PBEsol (partly with r2SCAN force constants) + T-matrix predicts that Sr replacing Si in 3C-silicon carbide (charge +2, 2 unpaired electrons) (remark: not checked against measurements; the defect's scattering is probably a little low; a weak resonance can come from the cell's size; leaves out scattering by the defect's spin or reorientation; from a small supercell, whose images affect the defect strongly) has a resonant frequency of phonon–defect scattering of 1.8 THz.